Simulation summary

Within r2SCAN, hexagonal titanium iron boride (TiFeB) (P6̄2m, no. 189) is found to have a heat of formation of -0.6 eV/atom. orthorhombic ScBiTeO₆ (P2₁2₁2₁, no. 19) was studied in PBEsol, where its net magnetic moment μ equals 0.0 μB/atom.